rutile TiO2 with 1 Ti replaced by La and 1 by Ta in a supercell of 16 formula units (lowest arrangement found, stress-free, space group P1) was studied in DFT-PBEsol (remark: not checked against measurements; the rutile cell is partly reconstructed; the rutile cell can't hold a distortion that may lower it), where its lowest Γ-point optical phonon frequency (48-atom cell, no LO-TO splitting) equals 57 cm-1 and its highest Γ-point optical phonon frequency (48-atom cell, without LO-TO splitting) equals 820 cm-1.